{"compound": "PbZrO3", "space_group": "#38", "system": "+2% isotropic strain within the (001) plane", "method": "RPBE", "remark": "doubtful", "direction-averaged hole mass mh (harmonic mean) [m₀]": 0.660}
{"compound": "ordered In0.75Al0.25P", "space_group": "#6", "method": "r2SCAN", "direction-averaged hole mass mh (harmonic mean) [m₀]": 0.278}
{"compound": "Pb6SeTe5", "space_group": "#164", "system": "under uniaxial strain of -1% in the [11-20] direction", "method": "LAK", "direction-averaged hole mass mh (harmonic mean) [m₀]": 0.141}
{"compound": "ordered In0.25Ga0.25Al0.5N", "space_group": "#6", "method": "PBEsol", "direction-averaged hole mass mh (harmonic mean) [m₀]": 0.550}
{"compound": "ordered In0.2Ga0.2Al0.6As", "space_group": "#44", "method": "PBEsol", "direction-averaged hole mass mh (harmonic mean) [m₀]": 0.164}
{"compound": "TaVMoO8", "space_group": "Cm", "system": "at 10 GPa", "method": "PBEsol", "direction-averaged hole mass mh (harmonic mean) [m₀]": 2.057}
{"compound": "Ge5Si9", "space_group": "#160", "system": "under uniaxial strain of +1.5% in the [0001] direction", "method": "PBE", "direction-averaged hole mass mh (harmonic mean) [m₀]": 0.149, "elastic strain energy [meV per atom]": 2.328, "σ (uniaxial, tension positive) [GPa]": 2.373}
{"compound": "Cd2SSe", "space_group": "R3m", "method": "r2SCAN", "direction-averaged hole mass mh (harmonic mean) [m₀]": 0.347}
{"compound": "ordered AlP0.25As0.75", "space_group": "#25", "system": "+2% isotropic strain within the (001) plane", "method": "LDA", "direction-averaged hole mass mh (harmonic mean) [m₀]": 0.244}
{"compound": "ordered Cd0.2Mg0.8O", "space_group": "#119", "system": "+0.8% isotropic strain within the (001) plane", "method": "r2SCAN", "remark": "doubtful", "direction-averaged hole mass mh (harmonic mean) [m₀]": 1.652}
{"compound": "cubic SbNa3", "space_group": "Fm-3m", "method": "PBE", "direction-averaged hole mass mh (harmonic mean) [m₀]": 0.130}
{"compound": "normal spinel MgGa2O4", "system": "under biaxial strain of -3% in the (001) plane, other dimensions fixed", "method": "PBE", "direction-averaged hole mass mh (harmonic mean) [m₀]": 1.418, "elastic strain energy [meV per atom]": 22.73, "average in-plane stress (σxx + σyy)/2 (tensile > 0) [GPa]": -11.85}
{"compound": "ordered Hg0.25Zn0.75Te", "space_group": "#156", "method": "r2SCAN", "direction-averaged hole mass mh (harmonic mean) [m₀]": 0.224}
{"compound": "SnWO5", "space_group": "Pm", "method": "PBE", "remark": "doubtful", "direction-averaged hole mass mh (harmonic mean) [m₀]": 2.148}
{"compound": "ordered NaTa0.5Nb0.5O3", "space_group": "#25", "system": "P = 6 GPa", "method": "LAK", "remark": "doubtful", "direction-averaged hole mass mh (harmonic mean) [m₀]": 1.627}
{"compound": "ordered W0.5Mo0.5SeTe", "space_group": "#187", "method": "LDA", "remark": "doubtful", "direction-averaged hole mass mh (harmonic mean) [m₀]": 0.984}
{"compound": "ordered CdS0.25Se0.75", "space_group": "#8", "system": "under uniaxial strain of +3% in the [010] direction", "method": "RPBE", "direction-averaged hole mass mh (harmonic mean) [m₀]": 0.259, "elastic strain energy [meV per atom]": 3.318, "σ (uniaxial, tension positive) [GPa]": 1.190}
{"compound": "CuInGeS4", "space_group": "#82", "system": "+2.4% isotropic strain within the (001) plane", "method": "LDA", "direction-averaged hole mass mh (harmonic mean) [m₀]": 0.420, "elastic strain energy [meV per atom]": 3.243, "average in-plane stress (σxx + σyy)/2 (tensile > 0) [GPa]": 1.019}
{"compound": "TiO2-II", "system": "+2% [010] uniaxial strain, lateral dimensions fixed", "method": "PBEsol", "direction-averaged hole mass mh (harmonic mean) [m₀]": 1.144, "elastic strain energy [meV per atom]": 3.426, "σ (uniaxial, tension positive) [GPa]": 5.785, "lab value": "unstrained TiO2 (anatase, I41/amd): hole mass 0.8 m_e"}
{"compound": "Y2Al5BN8", "space_group": "#156", "system": "at the lattice parameters of Sc2Al5BN8", "method": "PBE", "direction-averaged hole mass mh (harmonic mean) [m₀]": 0.786}
{"compound": "ordered In0.75Ga0.25Se0.75S0.25", "system": "freestanding sheet", "method": "LDA", "remark": "doubtful", "direction-averaged hole mass mh (harmonic mean) [m₀]": 6.329}
{"compound": "ordered CdSe0.25Te0.75", "space_group": "#25", "system": "-3% isotropic strain within the (100) plane", "method": "r2SCAN+rVV10", "direction-averaged hole mass mh (harmonic mean) [m₀]": 0.223}
{"compound": "elpasolite Cs2LiLaI6", "method": "PBEsol", "direction-averaged hole mass mh (harmonic mean) [m₀]": 1.045}
{"compound": "LiC", "space_group": "#71", "system": "-2% isotropic strain within the (001) plane", "method": "PBE", "remark": "doubtful", "direction-averaged hole mass mh (harmonic mean) [m₀]": 1.751}
{"compound": "wurtzite AlN", "system": "under uniaxial strain of -1.5% in the [11-20] direction", "method": "PBE", "direction-averaged hole mass mh (harmonic mean) [m₀]": 0.724, "elastic strain energy [meV per atom]": 2.494, "σ (uniaxial, tension positive) [GPa]": -4.971}
{"compound": "K2Ge2Se5", "space_group": "#11", "system": "sheared by +2.25% between the [001] and [010] axes", "method": "PBE", "remark": "doubtful: the cell may not be fully relaxed", "direction-averaged hole mass mh (harmonic mean) [m₀]": 2.428, "elastic strain energy [meV per atom]": 0.066}
{"compound": "ordered Ca0.5Sr0.5O2", "space_group": "#97", "method": "r2SCAN", "direction-averaged hole mass mh (harmonic mean) [m₀]": 1.191}
{"compound": "CdZn2SeTe2", "space_group": "#8", "system": "-2.4% isotropic strain within the (010) plane", "method": "PBEsol", "direction-averaged hole mass mh (harmonic mean) [m₀]": 0.185, "elastic strain energy [meV per atom]": 9.256, "average in-plane stress (σxx + σyy)/2 (tensile > 0) [GPa]": -2.224}
{"compound": "Sb4S2TeSeI4", "space_group": "#6", "method": "PBE+D3(BJ)", "direction-averaged hole mass mh (harmonic mean) [m₀]": 1.555}
{"compound": "NbS2Cl2", "space_group": "#12", "system": "under uniaxial strain of -0.8% in the [100] direction", "method": "LDA", "remark": "doubtful", "direction-averaged hole mass mh (harmonic mean) [m₀]": 1.928}
{"compound": "SiO2", "space_group": "#15", "system": "under uniaxial strain of -1.5% in the [010] direction", "method": "GLLB-SC", "remark": "doubtful", "direction-averaged hole mass mh (harmonic mean) [m₀]": 2.678}
{"compound": "monoclinic ZrO2", "method": "revPBE", "remark": "doubtful", "direction-averaged hole mass mh (harmonic mean) [m₀]": 2.761}